First-principles data

Calculations on Ti4SnTe8 in F-43m, no. 216 with r²SCAN (remark: doubtful) yield a min. optical phonon freq. at Γ (imag. as negative) of -441.4 cm^-1.
Calculations on V2CoNi2Si4 in I4mm, no. 107 with MACE-MPA-0 (machine-learned potential) yield a min. optical phonon freq. at Γ (imag. as negative) of 78.83 cm^-1.
With GGA-PBEsol, we obtain for Ag2CdGeSeTe3 in Cm, no. 8 a min. optical phonon freq. at Γ (imag. as negative) of 27.30 cm^-1.
With GGA-PBEsol, we obtain for Al6PAs5 in Cm a min. optical phonon freq. at Γ (imag. as negative) of 72.76 cm^-1.
With PET-OMAD-S (machine-learned potential), we obtain for MgCdSSe in Cm, no. 8 a min. optical phonon freq. at Γ (imag. as negative) of 39.30 cm^-1.
Calculations on Cs4RhO4 in I4/m, no. 87 with MACE-MPA-0 (machine-learned potential) (remark: not the ground state) yield a min. optical phonon freq. at Γ (imag. as negative) of -29.36 cm^-1.
Calculations on MgPt3O8 in R-3m, no. 166 with MACE-MPA-0+D3(BJ) (machine-learned potential) yield a min. optical phonon freq. at Γ (imag. as negative) of 99.78 cm^-1.
With MEAM (force field), we obtain for VPd11 in Cmmm, no. 65 a min. optical phonon freq. at Γ (imag. as negative) of 100.2 cm^-1.